Calculated properties

crystal	case	theory	remark	energy at the top of the minimum-energy path relative to the unreacted neutral dangling bond and isolated HCl [eV]
•As≡Ga3 center near the interface of HfO<sub>2</sub> on GaAs(110)	1.2 Å into the GaAs from interface 2, the lower (110) face of GaAs against HfO2, total charge 0, reaction: among the atoms of As• + HCl, a step that breaks As-H, Hf-Cl and Hf-Cl and forms As-Cl, Hf-H and Hf-H	HISS	one path at one site in one model; a more direct path may be much lower; not checked against measurements	2.18
Ga DB (As_2O back-bonded) near Al<sub>2</sub>O<sub>3</sub>/In<sub>0.5</sub>Ga<sub>0.5</sub>As(001) with cation termination	0.5 Å into the In0.5Ga0.5As from interface 1, the upper cation-terminated (001) face of In0.5Ga0.5As against Al2O3, total charge 0, reaction: among the atoms of Ga• + HCl, a step that breaks As-In, In-O, O-Al and Cl-H and forms In-O, In-Cl, Ga-H and Al-O	LC-ωPBE	one path at one site in one model; a more direct path may be much lower; not checked against measurements	0.50